Relaxed structures from a DFT study of these cases:
- RuO4 adsorbed on hydroxylated hexagonal La2O3(0001), with 10.0 OH per nm²
- the reaction O-H* + RuO4 → O-RuO3(OH)* on hydroxylated hexagonal La2O3(0001), with 10.0 OH per nm²

They can include metastable forms and reference structures, such as a clean host or a free molecule. Learned potentials proposed many of the starting structures, and made any amorphous part.

A slab (H12La36O64Ru), relaxed in r2SCAN+rVV10 with the first 45 atoms held:
113
Lattice="11.7859 0 0 -5.893 10.2069 0 0 0 30" pbc="T T F"
O 1.963 1.134 6
O 5.892 1.134 6
O 9.82 1.134 6
O -0.001 4.536 6
O 3.927 4.536 6
O 7.856 4.536 6
O -1.966 7.938 6
O 1.963 7.938 6
O 5.892 7.938 6
La -0.001 2.267 6.603
La 3.928 2.267 6.603
La 7.856 2.267 6.603
La -1.965 5.67 6.603
La 1.963 5.67 6.603
La 5.892 5.67 6.603
La -3.93 9.072 6.603
La -0.001 9.072 6.603
La 3.928 9.072 6.603
O 3.926 0 8.106
O 7.855 0 8.106
O 11.784 0 8.106
O 1.962 3.402 8.106
O 5.891 3.402 8.106
O 9.82 3.402 8.106
O -0.002 6.805 8.106
O 3.926 6.805 8.106
O 7.855 6.805 8.106
La 1.96 1.131 9.585
La 5.888 1.131 9.585
La 9.817 1.131 9.585
La -0.005 4.533 9.585
La 3.924 4.533 9.585
La 7.853 4.533 9.585
La -1.969 7.936 9.585
La 1.96 7.936 9.585
La 5.888 7.936 9.585
O -0.004 2.265 10.241
O 3.924 2.265 10.241
O 7.853 2.265 10.241
O -1.968 5.668 10.241
O 1.96 5.668 10.241
O 5.889 5.668 10.241
O -3.933 9.07 10.241
O -0.004 9.07 10.241
O 3.924 9.07 10.241
O 5.891 1.052 12.028
O 1.891 1.168 12.036
O 9.883 1.166 12.038
O 5.889 7.923 11.953
O 3.979 4.571 12.084
O 7.799 4.573 12.092
O -1.928 7.901 12.118
O 1.918 7.904 12.123
O -0.003 4.553 12.271
La 3.901 2.226 12.676
La 7.877 2.226 12.686
La -2.049 5.643 12.745
La 2.046 5.646 12.742
La 5.885 5.773 12.722
La -3.989 9.099 12.745
La -0.007 9.073 12.659
La 3.982 9.096 12.747
La -0.006 2.225 12.834
O 5.893 9.855 14.146
O 5.879 2.836 14.165
O 2.501 3.228 14.327
O 9.298 3.243 14.318
O -4.019 7.214 14.312
O 4.022 7.181 14.278
O 3.653 0.232 14.425
O 8.123 0.24 14.45
H 5.894 3.688 14.671
O -0.007 8.691 15.016
O -1.679 5.874 15.124
O 1.676 5.858 15.117
O 5.9 5.222 15.234
O 0.003 2.299 15.386
La 5.874 0.834 15.691
La 5.89 7.795 15.724
La 2.089 1.386 15.849
La 3.698 4.695 15.809
La 8.096 4.698 15.817
La 9.708 1.4 15.868
La -2.06 8.027 15.917
La 2.055 8.008 15.907
La -0.003 4.612 16.113
O 7.464 2.448 16.646
O 4.303 2.466 16.691
O 4.156 9.344 16.698
O -4.353 9.424 16.791
O 3.886 6.603 17.259
O 7.933 6.66 17.261
O 0.01 6.917 17.284
O 1.869 3.61 17.373
O -1.895 3.652 17.355
O -1.544 9.888 17.441
O 1.272 9.804 17.538
H 4.245 2.32 17.64
H 7.603 2.278 17.585
H 4.1 9.109 17.631
H -4.01 9.235 17.67
H 0.409 9.41 17.757
H 7.914 6.648 18.221
H 3.766 6.777 18.197
H 0.034 7.015 18.241
H 9.701 3.431 18.27
H 2.06 3.634 18.314
H -1.417 10.095 18.371
O 8.919 1.111 18.654
O 2.661 8.525 19.285
Ru 2.199 10.138 19.596
O 6.446 0.214 19.91
O 8.792 0.201 21.121

A slab (H12La36O64Ru), relaxed in r2SCAN+rVV10 with the first 45 atoms held:
113
Lattice="11.7859 0 0 -5.893 10.2069 0 0 0 30" pbc="T T F"
O 1.963 1.134 6
O 5.892 1.134 6
O 9.82 1.134 6
O -0.001 4.536 6
O 3.927 4.536 6
O 7.856 4.536 6
O -1.966 7.938 6
O 1.963 7.938 6
O 5.892 7.938 6
La -0.001 2.267 6.603
La 3.928 2.267 6.603
La 7.856 2.267 6.603
La -1.965 5.67 6.603
La 1.963 5.67 6.603
La 5.892 5.67 6.603
La -3.93 9.072 6.603
La -0.001 9.072 6.603
La 3.928 9.072 6.603
O 3.926 0 8.106
O 7.855 0 8.106
O 11.784 0 8.106
O 1.962 3.402 8.106
O 5.891 3.402 8.106
O 9.82 3.402 8.106
O -0.002 6.805 8.106
O 3.926 6.805 8.106
O 7.855 6.805 8.106
La 1.96 1.131 9.585
La 5.888 1.131 9.585
La 9.817 1.131 9.585
La -0.005 4.533 9.585
La 3.924 4.533 9.585
La 7.853 4.533 9.585
La -1.969 7.936 9.585
La 1.96 7.936 9.585
La 5.888 7.936 9.585
O -0.004 2.265 10.241
O 3.924 2.265 10.241
O 7.853 2.265 10.241
O -1.968 5.668 10.241
O 1.96 5.668 10.241
O 5.889 5.668 10.241
O -3.933 9.07 10.241
O -0.004 9.07 10.241
O 3.924 9.07 10.241
O 5.888 1.05 12.013
O 1.896 1.161 12.029
O 9.881 1.175 12.031
O 5.888 7.936 11.956
O 3.977 4.563 12.101
O 7.79 4.569 12.084
O -1.925 7.894 12.123
O 1.928 7.903 12.124
O -0.004 4.559 12.253
La 3.908 2.211 12.684
La 7.862 2.223 12.689
La 2.045 5.645 12.745
La 5.888 5.781 12.73
La -3.976 9.089 12.75
La -0.001 9.075 12.658
La 3.981 9.108 12.748
La -0.001 2.234 12.802
La -2.06 5.637 12.752
O 5.864 2.791 14.202
O 5.92 9.889 14.18
O 2.492 3.184 14.329
O 9.234 3.247 14.334
O -4.047 7.163 14.288
O 4.045 7.202 14.276
O 3.614 0.184 14.426
O 8.155 0.235 14.405
H 5.896 3.656 14.683
O 0.015 8.695 14.99
O 1.708 5.821 15.124
O -1.677 5.86 15.125
O 5.883 5.198 15.249
O -0.042 2.354 15.313
La 5.88 7.776 15.731
La 5.9 0.796 15.776
La 2.01 1.353 15.806
La 3.695 4.633 15.831
La 8.086 4.709 15.84
La 9.685 1.4 15.854
La -2.024 8.033 15.907
La 2.071 8.008 15.903
La -0.001 4.647 16.167
O 4.228 2.354 16.727
O 7.473 2.464 16.709
O 4.228 9.352 16.698
O -4.19 9.354 16.783
O 3.894 6.594 17.24
O 7.909 6.681 17.301
O 0.056 6.905 17.262
O 1.862 3.61 17.361
O -1.922 3.705 17.383
O 1.591 9.88 17.42
O -1.246 9.732 17.511
H 7.557 2.213 17.636
H -4.1 8.814 17.577
H 3.891 9.302 17.6
H 4.115 2.239 17.676
O -0.275 1.299 17.944
H 0.846 9.71 18.015
H -0.028 7.276 18.145
H -1.899 10.127 18.096
H 3.921 6.721 18.192
H -2.015 3.537 18.324
H 2.121 3.46 18.274
H 7.903 6.585 18.257
O 2.298 1.074 18.933
Ru 0.658 0.687 19.239
O 6.287 9.224 19.403
O 0.168 1.447 20.667

A slab (H12La36O64Ru), relaxed in r2SCAN+rVV10 with the first 45 atoms held:
113
Lattice="11.7859 0 0 -5.893 10.2069 0 0 0 30" pbc="T T F"
O 1.963 1.134 6
O 5.892 1.134 6
O 9.82 1.134 6
O -0.001 4.536 6
O 3.927 4.536 6
O 7.856 4.536 6
O -1.966 7.938 6
O 1.963 7.938 6
O 5.892 7.938 6
La -0.001 2.267 6.603
La 3.928 2.267 6.603
La 7.856 2.267 6.603
La -1.965 5.67 6.603
La 1.963 5.67 6.603
La 5.892 5.67 6.603
La -3.93 9.072 6.603
La -0.001 9.072 6.603
La 3.928 9.072 6.603
O 3.926 0 8.106
O 7.855 0 8.106
O 11.784 0 8.106
O 1.962 3.402 8.106
O 5.891 3.402 8.106
O 9.82 3.402 8.106
O -0.002 6.805 8.106
O 3.926 6.805 8.106
O 7.855 6.805 8.106
La 1.96 1.131 9.585
La 5.888 1.131 9.585
La 9.817 1.131 9.585
La -0.005 4.533 9.585
La 3.924 4.533 9.585
La 7.853 4.533 9.585
La -1.969 7.936 9.585
La 1.96 7.936 9.585
La 5.888 7.936 9.585
O -0.004 2.265 10.241
O 3.924 2.265 10.241
O 7.853 2.265 10.241
O -1.968 5.668 10.241
O 1.96 5.668 10.241
O 5.889 5.668 10.241
O -3.933 9.07 10.241
O -0.004 9.07 10.241
O 3.924 9.07 10.241
O 5.893 1.052 12.026
O 1.892 1.17 12.035
O 9.883 1.165 12.037
O 5.889 7.924 11.954
O 3.982 4.572 12.084
O 7.801 4.572 12.095
O -1.931 7.901 12.121
O 1.914 7.902 12.124
O -0.004 4.552 12.271
La 3.904 2.226 12.677
La 7.878 2.225 12.686
La -2.048 5.642 12.747
La 2.045 5.642 12.74
La 5.887 5.773 12.722
La -3.992 9.103 12.744
La -0.009 9.074 12.66
La 3.979 9.095 12.744
La -0.005 2.223 12.836
O 5.873 9.865 14.141
O 5.887 2.831 14.168
O 2.512 3.233 14.329
O 9.301 3.235 14.32
O -4.021 7.228 14.313
O 4.018 7.177 14.282
O 3.651 0.238 14.421
O 8.126 0.225 14.449
H 5.894 3.684 14.672
O -0.018 8.691 15.016
O -1.689 5.867 15.131
O 1.665 5.861 15.111
O 5.906 5.223 15.232
O 0.02 2.303 15.389
La 5.874 0.83 15.7
La 5.887 7.794 15.727
La 3.697 4.709 15.804
La 8.094 4.683 15.825
La 2.112 1.398 15.863
La 9.726 1.392 15.857
La -2.075 8.028 15.908
La 2.055 8.012 15.89
La -0.005 4.615 16.119
O 7.484 2.424 16.65
O 4.328 2.496 16.692
O 4.146 9.339 16.702
O -4.37 9.43 16.778
O 3.88 6.607 17.262
O 7.922 6.658 17.254
O 0.006 6.932 17.29
O -1.89 3.644 17.359
O 1.877 3.623 17.375
O -1.611 9.932 17.411
O 1.257 9.79 17.544
H 4.268 2.33 17.638
H 7.624 2.254 17.588
H 4.087 9.108 17.635
H -3.988 9.275 17.648
H 0.432 9.329 17.771
H 7.899 6.666 18.214
H 3.756 6.789 18.198
H 9.709 3.412 18.273
H 2.092 3.652 18.31
H 0.037 6.986 18.251
H -1.401 10.099 18.334
O 8.917 1.093 18.665
O 2.645 8.52 19.305
Ru 2.188 10.134 19.614
O 6.433 0.219 19.913
O 8.769 0.201 21.142

A slab (H12La36O64Ru), relaxed in r2SCAN+rVV10 with the first 45 atoms held:
113
Lattice="11.7859 0 0 -5.893 10.2069 0 0 0 30" pbc="T T F"
O 1.963 1.134 6
O 5.892 1.134 6
O 9.82 1.134 6
O -0.001 4.536 6
O 3.927 4.536 6
O 7.856 4.536 6
O -1.966 7.938 6
O 1.963 7.938 6
O 5.892 7.938 6
La -0.001 2.267 6.603
La 3.928 2.267 6.603
La 7.856 2.267 6.603
La -1.965 5.67 6.603
La 1.963 5.67 6.603
La 5.892 5.67 6.603
La -3.93 9.072 6.603
La -0.001 9.072 6.603
La 3.928 9.072 6.603
O 3.926 0 8.106
O 7.855 0 8.106
O 11.784 0 8.106
O 1.962 3.402 8.106
O 5.891 3.402 8.106
O 9.82 3.402 8.106
O -0.002 6.805 8.106
O 3.926 6.805 8.106
O 7.855 6.805 8.106
La 1.96 1.131 9.585
La 5.888 1.131 9.585
La 9.817 1.131 9.585
La -0.005 4.533 9.585
La 3.924 4.533 9.585
La 7.853 4.533 9.585
La -1.969 7.936 9.585
La 1.96 7.936 9.585
La 5.888 7.936 9.585
O -0.004 2.265 10.241
O 3.924 2.265 10.241
O 7.853 2.265 10.241
O -1.968 5.668 10.241
O 1.96 5.668 10.241
O 5.889 5.668 10.241
O -3.933 9.07 10.241
O -0.004 9.07 10.241
O 3.924 9.07 10.241
O 5.884 1.056 12.011
O 1.898 1.164 12.026
O 9.882 1.175 12.034
O 5.888 7.937 11.952
O 3.976 4.563 12.096
O 7.787 4.563 12.082
O -1.918 7.894 12.116
O 1.931 7.909 12.125
O -0.007 4.55 12.267
La 3.902 2.217 12.683
La 7.863 2.219 12.693
La -2.065 5.638 12.744
La 2.042 5.641 12.738
La 5.888 5.78 12.728
La -3.971 9.087 12.746
La 0 9.081 12.656
La 3.989 9.111 12.745
La -0.002 2.22 12.83
O 5.982 9.919 14.13
O 5.86 2.795 14.208
O 2.454 3.194 14.317
O 9.235 3.238 14.345
O -4.057 7.12 14.258
O 4.049 7.218 14.27
O 3.634 0.194 14.416
O 8.134 0.25 14.412
H 5.878 3.663 14.686
O 0.017 8.705 14.992
O 1.709 5.831 15.11
O -1.676 5.861 15.109
O 5.856 5.199 15.249
O -0.074 2.303 15.406
La 5.892 7.745 15.737
La 5.885 0.803 15.778
La 1.99 1.333 15.785
La 3.672 4.63 15.842
La 8.074 4.718 15.821
La 9.621 1.422 15.919
La -2.001 8.014 15.931
La 2.081 8.016 15.881
La -0.005 4.63 16.136
O 4.269 9.363 16.621
O 4.177 2.334 16.729
O 7.413 2.51 16.745
O -4.126 9.296 16.68
O 3.903 6.628 17.222
O 0.044 6.909 17.242
O 7.891 6.652 17.293
O 1.883 3.743 17.386
O -1.943 3.761 17.371
O 1.637 9.912 17.384
H 3.949 9.273 17.527
O -1.23 9.734 17.533
H -4.127 8.926 17.57
H 4.095 2.294 17.687
H 7.51 2.275 17.674
H 0.936 9.759 18.032
H -0.015 7.239 18.142
H -1.907 10.144 18.077
H 3.914 6.701 18.18
H 1.988 3.439 18.29
H -2.052 3.555 18.302
H 7.878 6.577 18.251
O 1.584 1.177 18.588
O 10.563 1.259 18.582
O 6.011 9.094 19.117
Ru 0.157 0.576 19.331
O 0.162 0.978 20.972

A slab (H12La36O64Ru), relaxed in r2SCAN+rVV10 with the first 45 atoms held:
113
Lattice="11.7859 0 0 -5.893 10.2069 0 0 0 30" pbc="T T F"
O 1.963 1.134 6
O 5.892 1.134 6
O 9.82 1.134 6
O -0.001 4.536 6
O 3.927 4.536 6
O 7.856 4.536 6
O -1.966 7.938 6
O 1.963 7.938 6
O 5.892 7.938 6
La -0.001 2.267 6.603
La 3.928 2.267 6.603
La 7.856 2.267 6.603
La -1.965 5.67 6.603
La 1.963 5.67 6.603
La 5.892 5.67 6.603
La -3.93 9.072 6.603
La -0.001 9.072 6.603
La 3.928 9.072 6.603
O 3.926 0 8.106
O 7.855 0 8.106
O 11.784 0 8.106
O 1.962 3.402 8.106
O 5.891 3.402 8.106
O 9.82 3.402 8.106
O -0.002 6.805 8.106
O 3.926 6.805 8.106
O 7.855 6.805 8.106
La 1.96 1.131 9.585
La 5.888 1.131 9.585
La 9.817 1.131 9.585
La -0.005 4.533 9.585
La 3.924 4.533 9.585
La 7.853 4.533 9.585
La -1.969 7.936 9.585
La 1.96 7.936 9.585
La 5.888 7.936 9.585
O -0.004 2.265 10.241
O 3.924 2.265 10.241
O 7.853 2.265 10.241
O -1.968 5.668 10.241
O 1.96 5.668 10.241
O 5.889 5.668 10.241
O -3.933 9.07 10.241
O -0.004 9.07 10.241
O 3.924 9.07 10.241
O 5.903 1.044 12.014
O 9.883 1.155 12.041
O 5.903 7.95 11.967
O 1.885 1.168 12.057
O 4.007 4.56 12.067
O 7.803 4.561 12.096
O -1.968 7.91 12.139
O 1.896 7.878 12.123
O -0.01 4.579 12.251
La 3.932 2.216 12.698
La 7.872 2.216 12.675
La 2.08 5.629 12.748
La 5.89 5.786 12.745
La -0.017 9.069 12.663
La 3.944 9.062 12.743
La -0.011 2.277 12.759
La -2.068 5.638 12.765
La -3.989 9.101 12.754
O 5.956 2.762 14.227
O 4.03 7.09 14.236
O 9.297 3.183 14.312
O -4.086 7.267 14.295
O 8.159 0.06 14.426
O 3.654 0.271 14.411
O 2.646 3.272 14.362
O 5.613 9.821 14.369
H 5.9 3.64 14.685
O -0.069 8.639 14.995
O 1.642 5.863 15.107
O 0.141 2.391 15.214
O -1.782 5.787 15.155
O 5.933 5.177 15.254
La 9.929 1.268 15.659
La 5.889 0.765 15.781
La 5.87 7.757 15.77
La 2.159 1.433 15.897
La 8.088 4.504 15.92
La 3.716 4.727 15.853
La -2.116 7.967 15.916
La 2.009 8.003 15.853
La -0.013 4.612 16.123
O -4.234 9.343 16.596
O 7.676 2.182 16.721
O 4.409 2.52 16.738
O 7.887 6.572 17.228
O 3.849 6.698 17.2
O 3.921 9.571 17.237
O -0.042 6.918 17.29
O -1.813 3.593 17.376
O 1.898 3.621 17.366
O -1.709 9.966 17.397
H -3.876 9.294 17.491
O 1.281 9.725 17.535
H 7.749 1.836 17.619
H 4.299 2.339 17.677
H 3.031 9.648 17.655
O -0.11 1.045 17.784
H 0.672 9.18 18.046
H 3.981 7.124 18.052
H 7.725 6.711 18.165
H 9.815 3.271 18.266
H 2.008 3.58 18.32
H -0.056 6.904 18.252
H -1.371 10.01 18.296
O 5.755 8.445 18.642
Ru 5.355 10.077 18.973
O 9.753 0.125 19.723
O 0.584 0.255 20.192

A slab (H12La36O64Ru), relaxed in r2SCAN+rVV10 with the first 45 atoms held:
113
Lattice="11.7859 0 0 -5.893 10.2069 0 0 0 30" pbc="T T F"
O 1.963 1.134 6
O 5.892 1.134 6
O 9.82 1.134 6
O -0.001 4.536 6
O 3.927 4.536 6
O 7.856 4.536 6
O -1.966 7.938 6
O 1.963 7.938 6
O 5.892 7.938 6
La -0.001 2.267 6.603
La 3.928 2.267 6.603
La 7.856 2.267 6.603
La -1.965 5.67 6.603
La 1.963 5.67 6.603
La 5.892 5.67 6.603
La -3.93 9.072 6.603
La -0.001 9.072 6.603
La 3.928 9.072 6.603
O 3.926 0 8.106
O 7.855 0 8.106
O 11.784 0 8.106
O 1.962 3.402 8.106
O 5.891 3.402 8.106
O 9.82 3.402 8.106
O -0.002 6.805 8.106
O 3.926 6.805 8.106
O 7.855 6.805 8.106
La 1.96 1.131 9.585
La 5.888 1.131 9.585
La 9.817 1.131 9.585
La -0.005 4.533 9.585
La 3.924 4.533 9.585
La 7.853 4.533 9.585
La -1.969 7.936 9.585
La 1.96 7.936 9.585
La 5.888 7.936 9.585
O -0.004 2.265 10.241
O 3.924 2.265 10.241
O 7.853 2.265 10.241
O -1.968 5.668 10.241
O 1.96 5.668 10.241
O 5.889 5.668 10.241
O -3.933 9.07 10.241
O -0.004 9.07 10.241
O 3.924 9.07 10.241
O 5.874 1.06 12.006
O 1.898 1.159 11.991
O 9.884 1.172 12.009
O 5.889 7.947 11.973
O 3.96 4.572 12.126
O 7.796 4.566 12.131
O -1.901 7.877 12.111
O 1.937 7.913 12.14
O -0.012 4.543 12.185
La 3.884 2.214 12.671
La 7.865 2.195 12.699
La -2.026 5.632 12.735
La 2.002 5.634 12.741
La 5.879 5.785 12.713
La -3.948 9.085 12.718
La 0 9.093 12.674
La -0.003 2.227 12.79
La 3.983 9.129 12.753
O -5.707 10.102 14.122
O 5.819 2.785 14.21
O 2.307 3.162 14.238
O 3.638 0.125 14.346
O 9.31 3.164 14.324
O -4.005 7.127 14.3
O 4.053 7.251 14.292
O 8.161 0.224 14.384
H 5.869 3.656 14.678
O 0.024 8.723 15.02
O -1.585 5.828 15.127
O 1.682 5.837 15.123
O 5.846 5.207 15.209
La 1.845 1.182 15.647
La 8.095 4.719 15.699
La 5.804 0.809 15.817
La 3.649 4.594 15.752
La 5.912 7.681 15.774
O -0.081 2.371 15.868
La -1.998 7.982 15.922
La 2.108 8.038 15.867
La 9.566 1.435 15.986
La 0.03 4.684 16.375
O 4.353 9.376 16.603
O 3.943 2.26 16.661
O 7.296 2.574 16.684
O -4.135 9.24 16.753
O 3.967 6.632 17.164
O 7.891 6.554 17.267
O 0.074 6.968 17.343
O 1.705 10.009 17.32
O -2.11 3.805 17.377
H 4.086 9.307 17.527
O -1.226 9.685 17.549
H 3.643 2.453 17.559
H 7.438 2.453 17.629
O 2.202 4.191 17.641
H -4.082 9.082 17.7
H -1.881 10.19 18.038
H 3.924 6.529 18.118
H -0.053 7.525 18.117
H 1.132 9.898 18.087
H 7.947 6.481 18.223
H 9.489 3.887 18.315
O 1.553 1.361 18.426
H 2.134 4.738 18.428
O 10.544 1.187 18.621
O 0.057 3.582 19.104
Ru 0.168 1.894 19.275
O 0.306 1.493 20.908

A slab (H12La36O60), relaxed in r2SCAN+rVV10 with the first 45 atoms held:
108
Lattice="11.7859 0 0 -5.893 10.2069 0 0 0 30" pbc="T T F"
O 1.963 1.134 6
O 5.892 1.134 6
O 9.82 1.134 6
O -0.001 4.536 6
O 3.927 4.536 6
O 7.856 4.536 6
O -1.966 7.938 6
O 1.963 7.938 6
O 5.892 7.938 6
La -0.001 2.267 6.603
La 3.928 2.267 6.603
La 7.856 2.267 6.603
La -1.965 5.67 6.603
La 1.963 5.67 6.603
La 5.892 5.67 6.603
La -3.93 9.072 6.603
La -0.001 9.072 6.603
La 3.928 9.072 6.603
O 3.926 0 8.106
O 7.855 0 8.106
O 11.784 0 8.106
O 1.962 3.402 8.106
O 5.891 3.402 8.106
O 9.82 3.402 8.106
O -0.002 6.805 8.106
O 3.926 6.805 8.106
O 7.855 6.805 8.106
La 1.96 1.131 9.585
La 5.888 1.131 9.585
La 9.817 1.131 9.585
La -0.005 4.533 9.585
La 3.924 4.533 9.585
La 7.853 4.533 9.585
La -1.969 7.936 9.585
La 1.96 7.936 9.585
La 5.888 7.936 9.585
O -0.004 2.265 10.241
O 3.924 2.265 10.241
O 7.853 2.265 10.241
O -1.968 5.668 10.241
O 1.96 5.668 10.241
O 5.889 5.668 10.241
O -3.933 9.07 10.241
O -0.004 9.07 10.241
O 3.924 9.07 10.241
O 5.897 1.046 12.013
O 1.892 1.178 12.045
O 9.882 1.163 12.04
O 5.897 7.936 11.964
O 4.003 4.572 12.081
O 7.805 4.574 12.101
O -1.954 7.904 12.133
O 1.899 7.877 12.117
O -0.012 4.564 12.273
La 3.929 2.223 12.684
La 7.868 2.219 12.672
La 2.059 5.632 12.747
La 5.891 5.785 12.738
La -0.01 9.069 12.665
La 3.951 9.073 12.736
La -0.003 2.247 12.791
La -2.057 5.643 12.765
La -3.997 9.111 12.751
O 5.937 2.782 14.208
O 5.697 9.869 14.245
O 9.286 3.191 14.324
O 2.602 3.266 14.338
O 4.028 7.124 14.282
O -4.042 7.328 14.342
O 8.12 0.11 14.395
O 3.644 0.253 14.408
H 5.908 3.657 14.674
O -0.073 8.642 15.007
O 1.642 5.868 15.114
O 5.953 5.191 15.234
O -1.773 5.799 15.17
O 0.11 2.352 15.312
La 5.897 0.774 15.745
La 9.873 1.277 15.67
La 3.718 4.739 15.8
La 5.858 7.817 15.762
La 2.178 1.429 15.87
La 8.093 4.531 15.91
La -2.135 7.99 15.905
La 2.018 8.027 15.889
La -0.006 4.61 16.129
O 7.652 2.215 16.741
O 4.417 2.538 16.703
O -4.381 9.449 16.76
O 4.124 9.375 16.845
O 3.845 6.616 17.288
O 7.884 6.601 17.257
O -0.044 6.922 17.319
O -1.787 3.548 17.396
O 1.911 3.615 17.371
O -1.735 9.989 17.388
O 1.282 9.761 17.529
H 7.677 1.755 17.59
H 4.296 2.347 17.638
H -3.932 9.371 17.608
H 3.744 9.32 17.728
H 0.606 9.227 17.963
H 7.871 6.653 18.216
H 3.864 6.843 18.22
H 9.671 3.296 18.261
H 2.13 3.676 18.304
H -0.06 6.921 18.28
H -1.363 10.045 18.272

A slab (H12La36O60), relaxed in r2SCAN+rVV10 with the first 45 atoms held:
108
Lattice="11.7859 0 0 -5.893 10.2069 0 0 0 30" pbc="T T F"
O 1.963 1.134 6
O 5.892 1.134 6
O 9.82 1.134 6
O -0.001 4.536 6
O 3.927 4.536 6
O 7.856 4.536 6
O -1.966 7.938 6
O 1.963 7.938 6
O 5.892 7.938 6
La -0.001 2.267 6.603
La 3.928 2.267 6.603
La 7.856 2.267 6.603
La -1.965 5.67 6.603
La 1.963 5.67 6.603
La 5.892 5.67 6.603
La -3.93 9.072 6.603
La -0.001 9.072 6.603
La 3.928 9.072 6.603
O 3.926 0 8.106
O 7.855 0 8.106
O 11.784 0 8.106
O 1.962 3.402 8.106
O 5.891 3.402 8.106
O 9.82 3.402 8.106
O -0.002 6.805 8.106
O 3.926 6.805 8.106
O 7.855 6.805 8.106
La 1.96 1.131 9.585
La 5.888 1.131 9.585
La 9.817 1.131 9.585
La -0.005 4.533 9.585
La 3.924 4.533 9.585
La 7.853 4.533 9.585
La -1.969 7.936 9.585
La 1.96 7.936 9.585
La 5.888 7.936 9.585
O -0.004 2.265 10.241
O 3.924 2.265 10.241
O 7.853 2.265 10.241
O -1.968 5.668 10.241
O 1.96 5.668 10.241
O 5.889 5.668 10.241
O -3.933 9.07 10.241
O -0.004 9.07 10.241
O 3.924 9.07 10.241
O 5.881 1.046 12.013
O 1.894 1.164 12.042
O 9.884 1.178 12.044
O 5.881 7.933 11.962
O 3.973 4.574 12.098
O 7.776 4.573 12.08
O -1.911 7.88 12.118
O 1.943 7.903 12.134
O 0.004 4.564 12.27
La 3.91 2.219 12.672
La 7.85 2.223 12.684
La -2.066 5.634 12.746
La 5.886 5.783 12.737
La -3.963 9.075 12.738
La 0.001 9.069 12.665
La -0.008 2.246 12.792
La 2.051 5.642 12.767
La 3.991 9.112 12.751
O 5.843 2.783 14.207
O 6.055 9.867 14.233
O 2.501 3.198 14.328
O 9.182 3.263 14.336
O -4.037 7.129 14.286
O 4.03 7.323 14.341
O 3.658 0.12 14.396
O 8.129 0.254 14.412
H 5.868 3.658 14.674
O 0.06 8.642 15.008
O -1.652 5.865 15.113
O 5.825 5.194 15.235
O 1.762 5.801 15.173
O -0.11 2.352 15.313
La 5.882 0.776 15.741
La 1.918 1.289 15.678
La 8.059 4.737 15.797
La 5.916 7.819 15.762
La 9.607 1.426 15.868
La 3.687 4.538 15.915
La -2.026 8.023 15.893
La 2.121 7.99 15.905
La -0.004 4.611 16.132
O 4.13 2.224 16.744
O 7.364 2.535 16.702
O -4.139 9.377 16.838
O 4.368 9.449 16.768
O 3.891 6.605 17.26
O 7.935 6.614 17.289
O 0.024 6.918 17.317
O 1.776 3.537 17.391
O -1.918 3.614 17.371
O 1.719 9.982 17.393
O -1.302 9.771 17.527
H 4.11 1.755 17.589
H 7.483 2.349 17.638
H 3.903 9.378 17.609
H -3.754 9.319 17.718
H -0.62 9.253 17.971
H 3.925 6.686 18.217
H -3.866 6.812 18.228
H 2.114 3.289 18.254
H 9.653 3.671 18.305
H 0.037 6.932 18.278
H 1.365 10.056 18.283

A slab (H12La36O64Ru), relaxed in r2SCAN+rVV10 with the first 45 atoms held:
113
Lattice="11.7859 0 0 -5.893 10.2069 0 0 0 30" pbc="T T F"
O 1.963 1.134 6
O 5.892 1.134 6
O 9.82 1.134 6
O -0.001 4.536 6
O 3.927 4.536 6
O 7.856 4.536 6
O -1.966 7.938 6
O 1.963 7.938 6
O 5.892 7.938 6
La -0.001 2.267 6.603
La 3.928 2.267 6.603
La 7.856 2.267 6.603
La -1.965 5.67 6.603
La 1.963 5.67 6.603
La 5.892 5.67 6.603
La -3.93 9.072 6.603
La -0.001 9.072 6.603
La 3.928 9.072 6.603
O 3.926 0 8.106
O 7.855 0 8.106
O 11.784 0 8.106
O 1.962 3.402 8.106
O 5.891 3.402 8.106
O 9.82 3.402 8.106
O -0.002 6.805 8.106
O 3.926 6.805 8.106
O 7.855 6.805 8.106
La 1.96 1.131 9.585
La 5.888 1.131 9.585
La 9.817 1.131 9.585
La -0.005 4.533 9.585
La 3.924 4.533 9.585
La 7.853 4.533 9.585
La -1.969 7.936 9.585
La 1.96 7.936 9.585
La 5.888 7.936 9.585
O -0.004 2.265 10.241
O 3.924 2.265 10.241
O 7.853 2.265 10.241
O -1.968 5.668 10.241
O 1.96 5.668 10.241
O 5.889 5.668 10.241
O -3.933 9.07 10.241
O -0.004 9.07 10.241
O 3.924 9.07 10.241
O 5.877 1.049 12.023
O 1.889 1.163 12.034
O 9.885 1.175 12.047
O 5.883 7.93 11.963
O 3.964 4.574 12.101
O 7.782 4.568 12.078
O -1.901 7.881 12.119
O 1.944 7.913 12.123
O 0.003 4.557 12.263
La 3.894 2.221 12.669
La 7.858 2.222 12.694
La -2.06 5.631 12.744
La 5.885 5.772 12.719
La -3.956 9.078 12.733
La 0.006 9.071 12.662
La -0.007 2.24 12.814
La 2.041 5.654 12.758
La 3.993 9.113 12.753
O 5.829 2.815 14.184
O 6.064 9.865 14.201
O 2.455 3.188 14.324
O 9.194 3.264 14.342
O -4.013 7.13 14.286
O 4.021 7.285 14.31
O 3.658 0.159 14.401
O 8.111 0.291 14.449
H 5.874 3.685 14.66
O 0.063 8.672 15.015
O -1.634 5.862 15.107
O 5.847 5.207 15.216
O 1.743 5.826 15.158
O -0.114 2.332 15.369
La 5.85 0.81 15.694
La 1.915 1.287 15.708
La 5.915 7.801 15.704
La 8.071 4.744 15.797
La 9.602 1.452 15.947
La 3.691 4.574 15.865
La -1.988 8 15.9
La 2.112 7.969 15.954
La 0 4.615 16.167
O 4.147 2.267 16.701
O 7.347 2.525 16.696
O 4.286 9.385 16.661
O -4.123 9.403 16.892
O 3.946 6.574 17.218
O -3.854 6.697 17.286
O 0.077 6.903 17.281
O 1.828 3.545 17.383
O -1.961 3.73 17.359
O 1.508 9.981 17.425
O -1.275 9.735 17.52
H 7.513 2.446 17.642
H 4.221 9.171 17.601
H 4.122 2.206 17.661
H -4.103 8.849 17.679
H -2.108 10.078 17.859
H 7.982 6.525 18.231
H 3.859 6.767 18.157
H 0.014 7.182 18.2
H 1.977 3.452 18.327
H 9.665 3.458 18.267
H -0.249 9.945 18.647
O 9.064 1.237 18.655
O 2.964 8.612 19.108
Ru 2.151 10.119 19.149
O 0.287 10.138 19.495
O 8.054 0.264 20.819
